Simulation summary

Task: estimate the DFT (r2SCAN) result for 193Ir Mössbauer spectroscopy of In3AuAgIrY3 (P-6).
Answer: Ir IS vs. Ir metal 1.17 mm/s

Q: What does DFT (r2SCAN) give for 193Ir Mössbauer spectroscopy of TiIr2Ge (I4/mmm)?
A: The Ir IS vs. Ir metal is -0.21 mm/s.

Q: What does DFT (r2SCAN) give for 193Ir Mössbauer spectroscopy of SnIr2Y2 (C2/c)?
A: The Ir IS vs. Ir metal is 1.22 mm/s.

Q: What does DFT (r2SCAN) give for 193Ir Mössbauer spectroscopy of CuIrZr2 (P21/m)?
A: The Ir IS vs. Ir metal is 2.41 mm/s.